Relaxed structures from a DFT study of the aqueous cleavage of the B-O bond of B(OH)2-OSi(OH)3 (a cluster model of borosilicate glass) by HF2⁻; no further explicit waters

They can include metastable forms and fragments. Learned potentials proposed many of the starting structures.

The reactants' complex (1 B, 2 F, 6 H, 6 O and 1 Si atoms, charge -1, singlet), relaxed in B3LYP-D4 in a continuum of water:
16
pbc="F F F"
O 1.168 -0.834 -1.251
Si 1.126 0.512 -0.326
O 1.559 0.209 1.219
O 2.131 1.638 -0.943
O -0.346 1.213 -0.388
B -1.697 0.98 -0.291
O -2.264 -0.246 -0.112
O -2.565 2.044 -0.379
F -0.623 -2.307 0.036
F 0.458 -2.128 2.067
H 0.557 -1.547 -0.943
H 1.223 -0.613 1.643
H 3.085 1.469 -0.927
H -1.649 -1.018 -0.058
H -2.106 2.888 -0.504
H -0.059 -2.261 1.157

The products' complex (1 B, 2 F, 6 H, 6 O and 1 Si atoms, charge -1, singlet), relaxed in B3LYP-D4 in a continuum of water:
16
pbc="F F F"
O -1.335 -0.563 1.464
Si -0.045 0.433 1.689
O -0.206 1.817 0.834
O -0.016 0.898 3.253
O 1.347 -0.342 1.312
B -0.008 -0.429 -1.923
O 1.247 -0.851 -1.337
O -0.125 1.005 -1.753
F -1.122 -1.107 -1.259
F -0.105 -0.808 -3.296
H -1.429 -0.899 0.55
H -0.181 1.661 -0.147
H 0.074 0.226 3.944
H 1.401 -1.795 -1.486
H 1.421 -0.59 0.351
H -0.917 1.345 -2.195

An intermediate (1 B, 2 F, 6 H, 6 O and 1 Si atoms, charge -1, singlet), relaxed in B3LYP-D4 in a continuum of water:
16
pbc="F F F"
O -1.623 1.404 -0.161
Si -0.142 1.469 0.556
O -0.199 1.032 2.134
O 0.364 3.024 0.642
O 0.873 0.531 -0.292
B 0.645 -0.69 -1.037
O 0.826 -1.848 -0.092
O -0.679 -0.67 -1.643
F 1.654 -0.83 -2.047
F -0.157 -1.68 2.058
H -1.654 0.661 -0.806
H -0.221 0.061 2.282
H 0.333 3.555 -0.167
H 0.652 -2.707 -0.507
H -0.944 -1.526 -2.005
H 0.273 -1.785 1.086
